| formula | case | functional | remark | result |
|---|---|---|---|---|
| the reaction H2O* + Cl* → HCl* + OH* on Rh(211) | - | rev-vdW-DF2 | freeing the products takes more than this barrier; a reactant or product has no intact minimum | breaking O-H bond distance at the TS 1.70 Å; H–Cl distance in the transition state, forming bond 1.38 Å; imaginary frequency of the transition state (magnitude, rigid slab) 171 1/cm; q_Bader(ads) at the TS -0.44 e; ΔZPE‡ (forward) -0.11 eV |
| the reaction H2O* + O* → 2 OH* on Al/Rh-terminated RhAl(110) | - | rev-vdW-DF2 | - | breaking O-H bond distance at the TS 1.19 Å; H–O distance in the transition state, forming bond 1.27 Å; imaginary frequency of the transition state (magnitude, rigid slab) 722 1/cm; q_Bader(ads) at the TS -1.44 e; ΔZPE‡ (forward) -0.10 eV |
| CH2C(CH)OH* dissociation to CH2C(CH)O* + H* at the (111) surface of platinum | - | rev-vdW-DF2 | - | breaking O-H bond distance at the TS 1.42 Å; imaginary frequency of the transition state (magnitude, rigid slab) 802 1/cm; q_Bader(ads) at the TS 0.00 e; ΔZPE‡ (forward) -0.18 eV |
| reaction H2O* + O* → 2 OH* on Al-terminated γ-TiAl(110) | - | rev-vdW-DF2 | - | breaking O-H bond distance at the TS 1.15 Å; H–O distance in the transition state, forming bond 1.29 Å; imaginary frequency of the transition state (magnitude, rigid slab) 357 1/cm; q_Bader(ads) at the TS -1.65 e; ΔZPE‡ (forward) -0.06 eV |
| the reaction H2O* + Cl* → HCl* + OH* on Si/Ti-terminated C54-TiSi2(131) (axes a < b < c) | - | rev-vdW-DF2 | freeing the products takes more than this barrier; a reactant or product has no intact minimum | breaking O-H bond distance at the TS 1.31 Å; H–Cl distance in the transition state, forming bond 1.49 Å; imaginary frequency of the transition state (magnitude, rigid slab) 370 1/cm; q_Bader(ads) at the TS -0.69 e; ΔZPE‡ (forward) -0.16 eV |
| reaction MoO(acac)2(OH)* → MoO2(acac)2* + H* on Mo(110) | acac: acetylacetonate | rev-vdW-DF2 | the program warned about an electronic state | breaking O-H bond distance at the TS 1.26 Å; imaginary frequency of the transition state (magnitude, rigid slab) 1321 1/cm; q_Bader(ads) at the TS -3.15 e; ΔZPE‡ (forward) -0.13 eV |
| dissociation of adsorbed OH into adsorbed H and O on Ni/Si-terminated NiSi(111) | - | rev-vdW-DF2 | - | breaking O-H bond distance at the TS 1.27 Å; imaginary frequency of the transition state (magnitude, rigid slab) 1314 1/cm; q_Bader(ads) at the TS -1.25 e; ΔZPE‡ (forward) -0.16 eV |
| CH2OH* dissociation to HCHO* + H* on the NiAl(110) surface exposing both Al and Ni | - | rev-vdW-DF2 | - | breaking O-H bond distance at the TS 1.36 Å; imaginary frequency of the transition state (magnitude, rigid slab) 997 1/cm; q_Bader(ads) at the TS -0.91 e; ΔZPE‡ (forward) -0.20 eV |
| CHOH* decomposition to HCO* + H* over Mo/N-terminated β-Mo2N(001) | - | rev-vdW-DF2 | - | breaking O-H bond distance at the TS 1.30 Å; imaginary frequency of the transition state (magnitude, rigid slab) 1482 1/cm; q_Bader(ads) at the TS -0.92 e; ΔZPE‡ (forward) -0.17 eV |
| step in which adsorbed HCOOH and adsorbed F react to give adsorbed HCOO and adsorbed HF on W(110) | - | rev-vdW-DF2 | - | breaking O-H bond distance at the TS 1.20 Å; H–F distance in the transition state, forming bond 1.19 Å; imaginary frequency of the transition state (magnitude, rigid slab) 502 1/cm; q_Bader(ads) at the TS -1.70 e; ΔZPE‡ (forward) -0.13 eV |
| dissociation of adsorbed OH into H* and O* on Ir(111) at an O precoverage of 5.8 nm⁻² | 1.03 nm² cell | rev-vdW-DF2 | the barrier may be too high, as the path starts above the reactants' lowest state | breaking O-H bond distance at the TS 1.49 Å; imaginary frequency of the transition state (magnitude, rigid slab) 1135 1/cm; q_Bader(ads) at the TS -0.54 e; ΔZPE‡ (forward) -0.16 eV |
| CHOH* dissociation to HCO* + H* at the (0001) surface of cobalt | - | rev-vdW-DF2 | - | breaking O-H bond distance at the TS 1.35 Å; imaginary frequency of the transition state (magnitude, rigid slab) 1319 1/cm; q_Bader(ads) at the TS -0.32 e; ΔZPE‡ (forward) -0.14 eV |
| MoSi2(110) surface step COOH(a) → CO2(a) + H(a) (tetragonal phase, Mo/Si-terminated) | - | rev-vdW-DF2 | - | breaking O-H bond distance at the TS 1.33 Å; imaginary frequency of the transition state (magnitude, rigid slab) 1272 1/cm; q_Bader(ads) at the TS -0.72 e; ΔZPE‡ (forward) -0.21 eV |
| CH2OH* dissociation to HCHO* + H* on the IrAl(110) surface exposing both Al and Ir | - | rev-vdW-DF2 | - | breaking O-H bond distance at the TS 1.33 Å; imaginary frequency of the transition state (magnitude, rigid slab) 1140 1/cm; q_Bader(ads) at the TS -0.64 e; ΔZPE‡ (forward) -0.18 eV |
| dissociation of adsorbed CH3CH2OH into adsorbed CH3CH2O and H on Ru(0001) at an EtCp precoverage of 1.9 nm⁻² | 1.59 nm² cell | rev-vdW-DF2 | - | breaking O-H bond distance at the TS 1.40 Å; imaginary frequency of the transition state (magnitude, rigid slab) 1147 1/cm; q_Bader(ads) at the TS -0.40 e; ΔZPE‡ (forward) -0.23 eV |
| reaction H2O* + O* → 2 OH* on Si-terminated IrSi(011) (axes b < a < c) | - | rev-vdW-DF2 | - | breaking O-H bond distance at the TS 1.22 Å; H–O distance in the transition state, forming bond 1.22 Å; imaginary frequency of the transition state (magnitude, rigid slab) 763 1/cm; q_Bader(ads) at the TS -1.35 e; ΔZPE‡ (forward) -0.12 eV |
| surface reaction H2O* + I* → HI* + OH* on the Si-terminated Mo3Si(110) surface | - | rev-vdW-DF2 | - | breaking O-H bond distance at the TS 1.65 Å; H–I distance in the transition state, forming bond 1.70 Å; imaginary frequency of the transition state (magnitude, rigid slab) 87 1/cm; q_Bader(ads) at the TS -0.68 e; ΔZPE‡ (forward) -0.15 eV |
| CHOH_ads → HCO_ads + H_ads step on the Ru/Si-terminated surface of CsCl-type RuSi(110) | - | rev-vdW-DF2 | - | breaking O-H bond distance at the TS 1.48 Å; imaginary frequency of the transition state (magnitude, rigid slab) 891 1/cm; q_Bader(ads) at the TS -0.16 e; ΔZPE‡ (forward) -0.21 eV |
| CHOH* dissociation to HCO* + H* at the (111) surface of nickel | - | rev-vdW-DF2 | - | breaking O-H bond distance at the TS 1.38 Å; imaginary frequency of the transition state (magnitude, rigid slab) 1316 1/cm; q_Bader(ads) at the TS -0.33 e; ΔZPE‡ (forward) -0.19 eV |
| *CH2OH → *HCHO + *H on CoSi2(111) (Si-terminated) | - | rev-vdW-DF2 | - | breaking O-H bond distance at the TS 1.31 Å; imaginary frequency of the transition state (magnitude, rigid slab) 1343 1/cm; q_Bader(ads) at the TS -0.74 e; ΔZPE‡ (forward) -0.19 eV |
| *CH2OH → *HCHO + *H on Mo5Si3(110) (Si-terminated) | - | rev-vdW-DF2 | - | breaking O-H bond distance at the TS 1.26 Å; imaginary frequency of the transition state (magnitude, rigid slab) 1336 1/cm; q_Bader(ads) at the TS -1.08 e; ΔZPE‡ (forward) -0.16 eV |
| the reaction HCOOH* + Cl* → HCOO* + HCl* on Cu(111) | - | rev-vdW-DF2 | - | breaking O-H bond distance at the TS 3.13 Å; H–Cl distance in the transition state, forming bond 1.30 Å; imaginary frequency of the transition state (magnitude, rigid slab) 36 1/cm; q_Bader(ads) at the TS -0.64 e; ΔZPE‡ (forward) -0.10 eV |
| elementary step CH2OH* → HCHO* + H* on the Si-terminated (011) surface of MnP-type RhSi (axes b < a < c) | - | rev-vdW-DF2 | - | breaking O-H bond distance at the TS 1.28 Å; imaginary frequency of the transition state (magnitude, rigid slab) 1089 1/cm; q_Bader(ads) at the TS -0.95 e; ΔZPE‡ (forward) -0.14 eV |
| COOH(ads) → CO2(ads) + H(ads) on ε-TaN(10-11) (N termination) | - | rev-vdW-DF2 | - | breaking O-H bond distance at the TS 1.18 Å; imaginary frequency of the transition state (magnitude, rigid slab) 1180 1/cm; q_Bader(ads) at the TS -1.28 e; ΔZPE‡ (forward) -0.14 eV |